NaInGeF6 (No. 149) was studied in DFT-LDA (remark: doubtful: it relaxed to a cell whose proportions differ from the given one's by over 8%), where its hole mass (harmonic mean over directions) equals 1.161 m_e. RbAgAu2Se2 (No. 12) was studied in r2SCAN+D3(BJ)-ATM, where its hole mass (harmonic mean over directions) equals 0.442 m_e. Within DFT (r2SCAN), MgCd5S4Se2 (No. 8) is found to have a hole mass (harmonic mean over directions) of 0.445 m_e and a highest zone-centre vibration of the computed cell of 324.1 cm⁻¹. SrSiAsP (No. 24) was studied in DFT (r2SCAN), where its hole mass (harmonic mean over directions) equals 0.363 m_e, its highest zone-centre vibration of the computed cell equals 475.8 cm⁻¹ and its energy of mixing from SrSiAs2 and SrSiP2 in the I-42d structure equals 5.923 meV/atom.